DFT results

Crystal, Symmetry, System, Method, Density of states within about 0.2 eV of the Fermi level [states/eV per atom], Mean Fermi velocity [10⁵ m/s], Energy relative to the unstrained cell [meV/atom], "Uniaxial stress, positive in tension [GPa]"
MoPt2, "Immm, no. 71", -3% [010] uniaxial strain, HSEsol+SOC, 0.456, 6.189, 13.29, -9.412